Simulation summary

According to PBEsol ΔSCF on r2SCAN+rVV10 geometries, a C atom (bonded to 3 H and C; one of 2 alike) of intact adsorbed AlMe2(OiPr) on pristine Mo(110) (0.89 nm⁻² coverage) (remark: not checked against measurements; at best metastable, as a reacted form is lower) has a core-level C 1s binding-energy shift (relative to C bonded to 3 H and C in gaseous AlMe2(OiPr), after adding the adsorbate-free surface's work function) of -0.73 eV. At the PBEsol on r2SCAN geometries level, one impact of a neutral 15 eV Ar atom on bare Ru(0001) surface (arriving at 90° to the surface plane, directed at a point 0.1 Å from the highest ruthenium atom, line of approach 0.10 Å from top Ru and 1.48 Å from Ru 2.0 Å down from the top, target at 0 K, as the force on the impinging particle reaches its maximum) (remark: not checked against measurements; one trajectory, not a mean) shows a potential energy V (zero for the slab at rest with the projectile far away) of 10.82 eV. According to PBE0-D3(BJ)//ωB97X-D3(BJ), the gas-phase dissociation TiCl4(SMe2) → TiCl3(SMe2) + Cl (remark: not checked against measurements) has a D_0 of 3.21 eV. At the HSE06 ΔSCF on r2SCAN+rVV10 geometries level, an O atom (in C5H8O2; bonded to H and C; donating an H bond to O) of reacted acetylacetone (enol) (inserted into a surface Ge-Si bond) on Si0.5Ge0.5(100) with all dimers as OH–Si–Ge–H, alternating in orientation along the row (0.82 nm⁻² coverage) (remark: not checked against measurements; one random arrangement of the alloy; other products may be lower) shows a core-level O 1s binding-energy shift (relative to O bonded to H and C in gaseous Hacac) of -1.36 eV.